Computed values

Task: estimate the Boltzmann equation in r2SCAN+U+rVV10 result for CuMnCl3 (space group C2/m) (temperature: 300) (remark: without scattering by spins).
Answer: mean lattice thermal conductivity in r2SCAN+U with dispersion forces at 300 K 1.41 W/(m K), lattice thermal conductivity in its worst direction at 300 K by the Boltzmann equation in r2SCAN+U 0.67 W/(m K) and ratio of the best direction's lattice thermal conductivity to the worst's at 300 K by the Boltzmann equation in r2SCAN+U 2.70